DFT results

Ag2CdI4 in I-42m, neutral Ag vacancy, 35-atom cell by r²SCAN -> avg. 1NN radial relaxation around the defect (+ outward, − inward) -0.145 angstrom, maximum atomic displacement in the host lattice 0.148 angstrom
ordered HfS1.5Se0.5 in P21/m, neutral Va_S defect (site 2 of 3), 24 atoms/cell by r²SCAN+D3(BJ) -> avg. 1NN radial relaxation around the defect (+ outward, − inward) 0.076 angstrom, maximum atomic displacement in the host lattice 0.090 angstrom
YCu2Ga2 in I4/mmm, neutral Va_Cu defect, 25 atoms/cell by r²SCAN -> avg. 1NN radial relaxation around the defect (+ outward, − inward) -0.316 angstrom, maximum atomic displacement in the host lattice 0.352 angstrom
SnGe2STe2 in P3m1, neutral Va_Sn defect, 24 atoms/cell by r²SCAN -> avg. 1NN radial relaxation around the defect (+ outward, − inward) 0.301 angstrom, maximum atomic displacement in the host lattice 0.441 angstrom
ordered AlP0.25As0.375Sb0.375 in Cm, neutral Va_Al defect (site 1 of 8), 32 atoms/cell by r²SCAN -> avg. 1NN radial relaxation around the defect (+ outward, − inward) -0.208 angstrom, maximum atomic displacement in the host lattice 0.498 angstrom
TaMo7 in P4/mmm, neutral Va_Mo defect (site 1 of 4), 32 atoms/cell by r²SCAN -> avg. 1NN radial relaxation around the defect (+ outward, − inward) -0.016 angstrom, maximum atomic displacement in the host lattice 0.023 angstrom
ordered Mg0.125Cd0.875Se0.375Te0.625 in Cm, neutral Va_Cd defect (site 2 of 5), 32 atoms/cell by r²SCAN -> avg. 1NN radial relaxation around the defect (+ outward, − inward) -0.177 angstrom, maximum atomic displacement in the host lattice 0.343 angstrom
ScPtPd2 in P4/mmm, neutral Pt_Pd defect, 32 atoms/cell by r²SCAN -> avg. 1NN radial relaxation around the defect (+ outward, − inward) 0.001 angstrom, maximum atomic displacement in the host lattice 0.016 angstrom
ZnIn5Te8 in C2, neutral Va_In defect (site 2 of 4), 28 atoms/cell by r²SCAN -> avg. 1NN radial relaxation around the defect (+ outward, − inward) -0.272 angstrom, maximum atomic displacement in the host lattice 0.379 angstrom
WTiSiGe3 in C2, neutral Va_W defect, 36 atoms/cell by r²SCAN -> avg. 1NN radial relaxation around the defect (+ outward, − inward) -0.046 angstrom, maximum atomic displacement in the host lattice 0.243 angstrom
YSc2Zn in P4mm, neutral Zn_Sc defect (13-fold site), 32 atoms/cell by r²SCAN -> avg. 1NN radial relaxation around the defect (+ outward, − inward) -0.028 angstrom, maximum atomic displacement in the host lattice 0.184 angstrom
TiNbWAl9 in Cm, neutral Va_Al defect (next to 8 Al, 3 Nb and 1 Ti), 36 atoms/cell by r²SCAN -> avg. 1NN radial relaxation around the defect (+ outward, − inward) -0.053 angstrom, maximum atomic displacement in the host lattice 0.143 angstrom